{"compound": "C₂H₅* → CH₃* + CH₂* on Ru(10-15)", "method": "rev-vdW-DF2", "breaking C–C bond length in the transition state [angstrom]": 2.04, "magnitude of the TS imaginary frequency with the slab atoms held fixed [1/cm]": 530, "Q_ads^TS (Bader, net) [e]": -0.35, "zero-point energy correction to the forward activation energy [eV]": -0.09}
{"compound": "intermediate species in the vapor-phase ligand exchange of TiF₄ with AlI₃ producing TiF₃I and AlFI₂", "system": "singlet, both breaking and forming bonds present", "method": "ωB97X-D3(BJ)", "r_Al–F (bond formed during the reaction) [angstrom]": 1.75, "bond order (Mayer) of the Al–F bond formed on going from reactants to products": 0.73}
{"compound": "Hf₃Nb₂Ga₃", "space_group": "P6₃/mcm, No. 193", "system": "crystal structure from r2SCAN", "method": "HSE06", "ρλ along the a axis at constant λ [×10⁻¹⁶ Ω m²]": 34.8, "ρ₀λ product along c (constant mean free path approximation) [×10⁻¹⁶ Ω m²]": 27.6, "ρλ product (constant mean free path, from the direction-averaged conductivity) [×10⁻¹⁶ Ω m²]": 32.0}
{"compound": "pristine (100) surface of TiN", "system": "1-hexyne adsorbed, in-plane cell area 1.16 nm²", "method": "r²SCAN+rVV10", "change in the surface-normal dipole moment per cell on adsorption, positive if its positive end is on the vacuum side [e Å]": -0.34, "adsorption-induced change in work function, ΔW [eV]": 0.51, "ZPE correction to the adsorption energy [eV]": -0.01, "molar entropy of adsorption (harmonic) at 250 °C and 1 bar [J/(mol K)]": -206}
{"compound": "amorphous indium gallium zinc oxide with an atomic ratio of In:Ga:Zn = 4:1:1", "system": "O atom (bonded to 3 In; 3.60 Å from the defect) at interstitial H (charge -1; as a hydroxyl; nearest metals In at 2.3 Å, Zn at 2.4 Å, In at 2.6 Å, In at 2.7 Å and In at 3.4 Å)", "method": "r²SCAN", "remark": "not checked against measurements; a learned potential made the glass; it may ionize in a larger cell; metals trap two of the electrons, and in HSE06 such forms are almost never as stable as charge +1; includes a lasting rearrangement of the glass; without the cell's charged background, about 0.2 eV higher per unit of positive charge; with the core hole its sign may differ", "O 1s binding energy shift without final-state effects, relative to the O average in the defect-free film [eV]": -0.26, "initial-state O 1s core-level binding energy shift relative to the same atom in the defect-free structure [eV]": 0.10}
{"compound": "3C-SiC", "system": "point defect Mg_C, q = +4, Mg relaxed into a vacancy–Mg_i-like complex, phonon–electron scattering omitted, n_def = 1 × 10^20 cm^-3", "method": "r²SCAN + T-matrix and Boltzmann transport", "remark": "this method missed its lab check on dopants that give free carriers; the defect's scattering is probably a little low; may not be converged in the phonon mesh", "lattice thermal conductivity at room temperature with defect scattering from force-constant changes only [W/(m·K)]": 187}
{"compound": "Ru_5 cluster adsorbed on Cu(100)", "system": "energetically best mounded or standing shape", "method": "r²SCAN+rVV10", "remark": "its magnetic state differs between methods", "smallest Ru-Ru separation within the cluster [angstrom]": 2.43, "distance to the nearest surface Cu atom [angstrom]": 2.55, "Σq_Bader over the cluster atoms [e]": -0.05, "net spin magnetisation of the cluster by Hirshfeld partitioning [μB]": 6.9, "E_adh (vs. isolated cluster at its as-adsorbed geometry, positive if bound) [eV]": 10.79}
{"compound": "bond-breaking attack of water aided by F⁻ on the Si–Si bond of the Si model cluster Si(SiH₃)₂(OH)-SiH₃ in aqueous solution", "system": "extra explicit H2O: 3, etchant: 1 mol/L, pathway: direct, no adduct", "method": "LC-ωPBE-D3(BJ)/SMD//B3LYP-D4", "remark": "this method missed its lab check", "reactant-complex free energy at 25 °C, referenced to the free reactants [kJ/mol]": 18.3, "ΔG(TS1) vs. separated reactants (Si-O forms, Si-Si breaks, H transfer, 25 °C) [kJ/mol]": 102.0, "G(intermediate) − G(separated reactants) at 25 °C (bond broken, new group on the center) [kJ/mol]": 86.0, "relative Gibbs energy of TS2 (hydrogen transfer, 25 °C, separated reactants as zero) [kJ/mol]": 88.2, "free energy of the product complex with respect to the isolated reactants at 25 °C [kJ/mol]": -55.5}
{"compound": "Ir(111) surface with a 1/4 ML (2×2) oxygen overlayer in fcc hollow sites", "system": "N atom (bonded to 3 Si, and to Ir of the surface) of intact adsorbed trisilylamine, surface concentration Γ = 0.98 nm⁻²", "method": "r²SCAN ΔSCF on r²SCAN+rVV10 geometries", "remark": "not checked against measurements; at best metastable, as a reacted form is lower", "N 1s BE shift from N with 3 bonded Si neighbors in SiH₃(NSi₂H₆) vapor (WF of the adsorbate-free surface added) [eV]": -0.21, "initial-state (IS) shift of the N 1s core-electron binding energy from that of N attached to 3 Si in gaseous SiH₃(NSi₂H₆), corrected by adding the adsorbate-free surface's work function [eV]": 2.36, "N 1s binding-energy shift due to final-state effects, relative to nitrogen bonded to 3 silicon atoms in gaseous SiH₃(NSi₂H₆), after adding the work function of the surface without adsorbates [eV]": -2.57}
{"compound": "CuCl₂ bulk phase", "space_group": "C2/m", "system": "etch reaction CuCl2(s) + 2 NH3(g) → CuCl2(NH3)2(g)", "method": "r²SCAN+rVV10", "energy change of the overall reaction per etched atom [eV]": -0.39}
{"compound": "an intermediate of the gas-phase ligand exchange TiI4 + AlH(CH3)2 → TiHI3 + Al(CH3)2I", "system": "singlet, with both the old and the new bonds", "method": "ωB97X-D3(BJ)", "relative entropy at 298 K and 1 bar (vs. separated reactants) [J/(mol K)]": -162.4, "d(Ti–Al) of the additional bond between the reactants [angstrom]": 3.09, "order of the additional titanium-aluminum bond between the two reacting species from Mayer analysis": 0.20, "Hirshfeld charge of the first reactant fragment [e]": 0.05}
{"compound": "amorphous InGaZnO₄", "system": "In atom (bonded to 6 O; 3.28 Å from the defect) at interstitial H (charge -1; as a hydroxyl; nearest metals Ga at 2.5 Å, Ga at 2.5 Å, Zn at 2.6 Å, Zn at 3.0 Å and In at 3.3 Å)", "method": "LAK on r²SCAN geometries", "remark": "such values missed their lab check, which had only other elements; a learned potential made the glass; it may ionize in a larger cell; metals trap two of the electrons, and in HSE06 such forms are almost never as stable as charge +1; includes a lasting rearrangement of the glass", "QCC C_Q for In-115 [MHz]": -206}
{"compound": "gaseous Hf(OMe)4", "system": "name: tetramethoxohafnium", "method": "ωB97M-V without VV10//ωB97X-D3(BJ)", "magnitude of the dipole moment [D]": 0.03}
{"compound": "gaseous BuPO3H2", "system": "name: butylphosphonic acid", "method": "ωB97X-D3(BJ)", "carbon–hydrogen bond length [angstrom]": 1.103, "C–C bond length [angstrom]": 1.530, "carbon–phosphorus bond length [angstrom]": 1.787, "shortest bond distance r(P–O) [angstrom]": 1.469, "longest P–O bond distance [angstrom]": 1.605, "oxygen–hydrogen bond length [angstrom]": 0.967}
{"compound": "gas-phase dissociative ionization e⁻ + nPrNH2 → nPr + NH2⁺ + 2 e⁻", "system": "parent molecule: propylamine", "method": "B2GP-PLYP-D3(BJ)//ωB97X-D3(BJ)", "remark": "this method's mean absolute error is over its lab check's limit", "thermochemical threshold at 0 K [eV]": 14.58}
{"compound": "6-cation-layer rutile (P42/mnm) TiO₂(101) slab in vacuum", "system": "2×1 surface unit cell, area 50 Å², HCl adsorbed on both sides, 2 on each", "method": "r²SCAN+rVV10", "remark": "not checked against measurements; sensitive to the arrangement of H", "magnitude of the vacuum-level offset between the two faces [eV]": 0.00, "shift in bulk-based ionization potential from the bare-slab value (averaged over both surfaces) [eV]": 1.13}
{"compound": "the gas-phase reaction Al(CH3CH(CH2)CH3)2(CH3O) → Al(CH3CH(CH2)CH3)(CH3O) + CH3CH(CH2)CH3", "method": "ωB97M(2)//PBE0-D3(BJ)", "remark": "not checked against measurements", "Δ_rH(298 K) [kJ/mol]": 331.9}
{"compound": "perovskite-type CaTiO₃ with 1 Ti atom and 2 O atoms removed from a cell of 8 formula units", "system": "minimum-energy configuration among those sampled, fully optimized, P1 symmetry, a ≤ b ≤ c in pseudocubic notation", "method": "PBEsol", "remark": "the same calculation in PBEsol on the r2SCAN+rVV10 structure missed its lab check", "optical dielectric constant along the a axis": 5.31, "ε_∞ (E ∥ b)": 5.38, "high-frequency dielectric constant along c": 5.34}
{"compound": "Al(CH₃)I* dissociation to Al(CH₃)* + I* on the Al₃Sc(111) surface exposing both Al and Sc", "method": "rev-vdW-DF2", "r(Al···I) of the scissile bond in the transition structure [angstrom]": 3.12, "magnitude of the TS imaginary frequency with the slab atoms held fixed [1/cm]": 63, "Q_ads^TS (Bader, net) [e]": -0.52, "zero-point energy correction to the forward activation energy [eV]": -0.01}
{"compound": "beta-Si₃N₄", "system": "(C_Si–C_Si) defect complex, charge -4, C1 but nearly Cs symmetry, local vibrational mode: the 4th highest of 5 found about its light atoms, mostly of atoms other than the defect's C and C, in a phonon gap", "method": "r²SCAN", "remark": "the structure may be metastable in r2SCAN; further local modes may be missing", "normalized kinetic energy distribution (KED) weight of the Si atom contributing most to the mode out of 3 nearby": 0.25, "squared amplitude of the normalised mass-weighted eigenvector on one N atom at a distance of 1.19 Å from the defect C": 0.23, "fraction of the mode's kinetic energy on an N atom 1.43 Å from the defect's C (larger fraction of 2 such atoms)": 0.07, "fraction of the mode's kinetic energy on an N atom 1.43 Å from the defect's C (smaller fraction of 2 such atoms)": 0.07, "proportion of the vibrational mode's kinetic energy localised on the defect carbon lying closest to carbon": 0.07, "fraction of the mode's kinetic energy on the defect C atom nearest to N": 0.02}
{"compound": "isolated system of one neutral beryllium atom and one neutral strontium atom", "system": "lowest unrestricted SCF solution located", "method": "scalar-relativistic r²SCAN", "⟨S^2⟩ at 1.4 Å separation": 2.21, "⟨S^2⟩ at 1.5 Å separation": 2.28, "⟨S^2⟩ at 1.6 Å separation": 2.30, "⟨S^2⟩ at 1.8 Å separation": 2.23, "⟨S^2⟩ at 2 Å separation": 2.16, "⟨S^2⟩ at 2.2 Å separation": 2.12}
{"compound": "amorphous gallium zinc oxide with an atomic Ga:Zn ratio of 1:1", "system": "O vacancy (charge +1; the missing O was bonded to 2 Ga and 1 Zn; nearest metals Ga at 1.7 Å, Ga at 1.9 Å, Zn at 2.6 Å, Zn at 2.8 Å and Ga at 3.3 Å)", "method": "r²SCAN", "remark": "not checked against measurements; a learned potential made the glass; it may ionize in a larger cell; this form is never the stable one in HSE06", "standard deviation σ of the entire In, Ga and H hyperfine pattern in ESR [mT]": 57.5, "root-mean-square width of the entire electron spin resonance spectrum arising from indium, gallium and hydrogen hyperfine interactions (neglecting the nucleus that broadens it most) [mT]": 11.0, "participation ratio (PR) of the spin density as a fraction of a roughly 160-atom cell": 0.051}
{"compound": "gas-phase dissociative ionization e⁻ + SiEt3Cl → SiEt2Cl⁺ + C2H5 + 2 e⁻", "method": "r²SCAN-D4//ωB97X-D3(BJ)", "remark": "not checked against measurements", "thermochemical threshold at 0 K [eV]": 10.04}
{"compound": "isolated system of one neutral aluminum atom and one neutral zirconium atom", "system": "ΔE = E_pair − ΣE_atom, lowest electronic state identified", "method": "scalar-relativistic LDA", "remark": "not checked against measurements", "pair potential V(r) at r = 0.5 Å [eV]": 1045.4, "pair potential V(r) at r = 0.6 Å [eV]": 582.0, "pair potential V(r) at r = 0.7 Å [eV]": 349.6, "pair potential V(r) at r = 0.8 Å [eV]": 226.0, "pair potential V(r) at r = 0.9 Å [eV]": 152.7, "pair potential V(r) at r = 1 Å [eV]": 103.2}
{"compound": "the aqueous conversion of [Cd(HO2)(H2O)5]⁺ (octahedral, singlet, ligand bound by 1 O, protonated at O) to [Cd(HO2)(H2O)4]⁺ (trigonal bipyramidal, singlet, ligand bound by 1 O, protonated at O)", "system": "balanced by liquid water; ligand, in any protonation state: peroxide", "method": "LC-ωPBE-D3(BJ)/SMD//B3LYP-D4 with no outer waters", "remark": "not checked against measurements; a structure keeps a stray imaginary mode", "standard free energy change ΔG° at 25 °C [kJ/mol]": 1.8}
{"compound": "intermediate species in the vapor-phase ligand exchange of CuI with Zn(C₂H₅)₂ producing Cu(C₂H₅) and Zn(C₂H₅)I", "system": "multiplicity 1, old and new bonds coexisting, off-pathway", "method": "PBE0-D3(BJ)//ωB97X-D3(BJ)", "remark": "not checked against measurements", "enthalpy change from the free reactants at 298 K [kJ/mol]": -118.0}
{"compound": "Pt", "system": "point defect Oᵢ, at the energy minimum of the migration path", "method": "RPBE", "remark": "the same calculation in PBEsol missed its lab check", "relaxation volume ΔV_rel [Å3]": 13.3}
{"compound": "gaseous Hf(CH2SiH2CH2SiH2CH3)(MeCp)2(CH3)", "method": "ωB97X-D3(BJ)", "permanent electric dipole moment (μ) [D]": 2.41}
{"compound": "hydrogenated amorphous silicon carbonitride (SiCN:H) with 21% H (modelled as Si46N32C26H28)", "system": "reaction Si-H + HF → Si-F + H2 of one molecule with one Si-H bond, at one 1.49 Å bond picked for a low transition state, with the attacked Si bonded to 1 H, 1 N and 2 C, and the leaving H to 1 Si, with the molecule beside it, before it reacts", "method": "r²SCAN+rVV10", "remark": "the glass is a bond-switching model; other bonds change too", "Bader charge on the attacked Si atom [e]": 2.85, "Bader charge of the leaving hydrogen [e]": -0.64, "QTAIM charge of the molecule's F atom [e]": -0.78, "AIM charge on the hydrogen atom being transferred [e]": 0.64}
{"compound": "gas-phase reaction BMeF2 → BMeF + F", "method": "ωB97M(2)//PBE0-D3(BJ)", "remark": "not checked against measurements", "bond dissociation enthalpy, ΔH_298 [kJ/mol]": 716.8}
{"compound": "gas-phase fragmentation of the RhFCl₂⁻ anion to F⁻ and neutral RhCl₂", "method": "ωB97M-V//ωB97X-D3(BJ)", "remark": "not checked against measurements; a ground state's spin is unsure", "E_diss at 0 K [eV]": 3.40}
{"compound": "Si (001) (2×1 phase, H-capped elsewhere)", "system": "band of the symmetric As-H stretch of AsH2 bonded to Ge (one mode per cell) at the reacting site after the step AsH3(g) → AsH2* + H* (at the two atoms of one dimer (bare Ge and bare Ge)), 2.4 nm² per periodic cell", "method": "r²SCAN+rVV10", "remark": "the product may have lower forms", "harmonic frequency [1/cm]": 2151, "ν_anh (Morse estimate) [1/cm]": 2073, "harmonic vibrational frequency upon H-to-D isotopic substitution [1/cm]": 1531}